At the PBEsol ΔSCF on r²SCAN+rVV10 geometries level, a C atom (bonded to 3 H and O; one of 3 alike) of intact adsorbed Si(nPr)(OMe)3 on hydroxylated monoclinic HfO2(-111), with 2.3 terminal OH and 2.3 bridging OH per nm² (coverage 0.76 per nm²) (remark: its lab check passed, but had no case like this) shows a binding energy E_b of the carbon 1s level with respect to the vacuum level of the surface without adsorbates (calibrated to one measured line) of 291.20 eV. According to r²SCAN ΔSCF on r²SCAN+rVV10 geometries, a C atom (in C3H9Si; bonded to 3 H and Si; one of 3 alike) of the adsorbed product of the step O-H* + SiMe3(NMe2) → O-SiMe3* + HNMe2 on α-quartz SiO2(10-10) with 7.6 vicinal silanols per nm² (surface concentration Γ = 0.76 nm⁻²) (remark: its lab check passed, but had no case like this; the product may have lower forms) has a binding energy E_b of the carbon 1s level with respect to the vacuum level of the surface without adsorbates (calibrated to one measured line) of 289.51 eV. At the PBEsol ΔSCF on r²SCAN+rVV10 geometries level, a C atom (bonded to H, 2 C and Ru; one of 5 alike) of intact adsorbed (2,4-dimethylpentadienyl)(ethylcyclopentadienyl)ruthenium on Ru(0001) with one hcp-bound O atom per four top-layer Ru atoms (2×2 periodicity) (surface concentration Γ = 0.99 nm⁻²) (remark: its lab check passed, but had no case like this) shows a binding energy of the C 1s photoemission line (zero at the Fermi level, calibrated using one measured line) of 285.10 eV. At the PBEsol ΔSCF on r²SCAN+rVV10 geometries level, a C atom (in C5H9O2; bonded to H, O and 2 C) of reacted acetylacetone (enol) (turned into C5H9O2 (with H from the slab, on Si)) on Si(110), with one H on each top Si atom (coverage 0.80 per nm²) (remark: other products may be lower) shows a binding energy E_b of the carbon 1s level with respect to the vacuum level of the surface without adsorbates (calibrated to one measured line) of 291.10 eV. At the r²SCAN ΔSCF on r²SCAN+rVV10 geometries level, a C atom (in C6H13S; bonded to 2 H, C and S) of reacted HexSH (split into C6H13S (on W) and H (on W)) on clean W(110) surface (surface concentration Γ = 0.88 nm⁻²) (remark: its lab check passed, but had no case like this; other products may be lower) shows a binding energy of the C 1s photoemission line (zero at the Fermi level, calibrated using one measured line) of 284.87 eV. At the PBEsol ΔSCF on r²SCAN+rVV10 geometries level, a C atom (in CH3Zn; bonded to 3 H and Zn) of reacted ZnMe2 (split into CH3Zn (on O) and CH3 (on Al)) on Al2O3(0001) (α phase, clean surface) (surface concentration Γ = 0.73 nm⁻²) (remark: its lab check passed, but had no case like this; other products may be lower) shows a binding energy E_b of the carbon 1s level with respect to the vacuum level of the surface without adsorbates (calibrated to one measured line) of 288.17 eV. At the PBEsol ΔSCF on r²SCAN+rVV10 geometries level, a C atom (bonded to H and 2 C, and to Mo of the surface; C-C 1.43 to 1.45 Å, C-surface Mo 2.53 Å) of intact adsorbed pyridine on clean Mo(110) surface (surface concentration Γ = 0.89 nm⁻²) (remark: its lab check passed, but had no case like this) shows a binding energy of the C 1s photoemission line (zero at the Fermi level, calibrated using one measured line) of 284.65 eV. At the PBEsol ΔSCF on r²SCAN+rVV10 geometries level, a C atom (in C7H7O; bonded to 2 H, O and C) of reacted benzaldehyde (turned into C7H7O (with H from the slab, on Si)) on H/Si0.5Ge0.5(100)-(2×1) with two H per dimer, one on each atom (surface concentration Γ = 0.82 nm⁻²) (remark: its lab check passed, but had no case like this; one random arrangement of the alloy; other products may be lower) shows a binding energy E_b of the carbon 1s level with respect to the vacuum level of the surface without adsorbates (calibrated to one measured line) of 291.06 eV. According to RPBE ΔSCF on r²SCAN+rVV10 geometries, a C atom (bonded to 3 H and Si, and to Ti of the surface; one of 2 alike) of intact adsorbed SiMe3(NHSiMe3) on clean C54-TiSi2(001) (surface concentration Γ = 0.64 nm⁻²) (remark: its lab check passed, but had no case like this; the thin slab distorts; the surface is metastable, as it has a lower form; a bond of the surface opens) has a binding energy of the C 1s photoemission line (zero at the Fermi level, calibrated using one measured line) of 284.64 eV. According to HSE06 ΔSCF on r²SCAN+rVV10 geometries, a C atom (in C5H13O2Si; bonded to 2 H and 2 C) of the adsorbed product of the step N-H* + Si(nPr)(OMe)3 → N-Si(nPr)(OMe)2* + MeOH on (0001) surface of β-Si3N4 with NH2 and NH coverages of 6.0 and 6.0 nm⁻² (surface concentration Γ = 0.67 nm⁻²) (remark: its lab check passed, but had no case like this; the product may have lower forms) has a binding energy E_b of the carbon 1s level with respect to the vacuum level of the surface without adsorbates (calibrated to one measured line) of 289.26 eV. According to r²SCAN ΔSCF on r²SCAN+rVV10 geometries, a C atom (in C4H13NSi2; bonded to 3 H and Si; one of 4 alike) of reacted SiMe3(NHSiMe3) (split into C4H13NSi2 (on Rh) and 2 × CH3 (on Rh)) on clean Rh(111) surface (surface concentration Γ = 1.01 nm⁻²) (remark: its lab check passed, but had no case like this; other products may be lower; the hole is probably overscreened in this small cell) has a binding energy of the C 1s photoemission line (zero at the Fermi level, calibrated using one measured line) of 284.28 eV. At the r²SCAN ΔSCF on r²SCAN+rVV10 geometries level, a C atom (bonded to H, 2 C and Hf; one of 5 alike) of intact adsorbed HfCp(NMe2)3 on clean NiAl(110) slab (surface concentration Γ = 1.08 nm⁻²) (remark: its lab check passed, but had no case like this; the hole is probably overscreened in this small cell; a charge-transfer final state, so the main line may lie higher) shows a binding energy of the C 1s photoemission line (zero at the Fermi level, calibrated using one measured line) of 285.44 eV.